Computed values

orthorhombic InLi2BS4 [Aem2, #39]; r2SCAN; formation energy per atom -0.98 eV per atom
hexagonal RuZrTi2N4 [P-6m2, #187]; r2SCAN; formation energy per atom -0.99 eV per atom
AlB5N6 [P3m1], at 3 GPa; PBE0@PBE; computed minimum direct band gap 6.790 eV
CaAlSbS [R3m]; r2SCAN; electron band mass 0.81 m0
monoclinic BiLi5O5 [C2/m, #12]; r2SCANh; computed Eg 3.03 eV
VFeAs2 [Pmc21], spins parallel; LDA; DOS within ~0.4 eV of EF 0.897 states/eV per atom; spin polarization P close to the Fermi level -15.03 %; maximum local spin moment 0.918 μ_B
rhombohedral Ga7NP3As3 [R3m, #160], at 3 GPa; PBEsol; mean atomic volume 19.2 A^3/atom
B3P2As [Pmm2], at 16 GPa; PBEsol; mean atomic volume 11.2 A^3/atom
tetragonal Cr5B3 [I4/mcm, #140], +3.38% shear strain between [001] and [100]; r2SCAN+rVV10; DOS within ~0.4 eV of EF 0.747 states/eV per atom
orthorhombic Al2InScN4 [Cmmm, #65], at 3 GPa; HSE06; longest Al–neighbour distance in the first coordination sphere 2.169 Å; (V − V0)/V0 -1.260 %
monoclinic PbF4 [C2/c, #15]; TASK; computed minimum direct band gap 2.041 eV
SrNi2Sb2 [I4/mmm]; SevenNet-0 (machine-learned potential); mean atomic volume 21.7 A^3/atom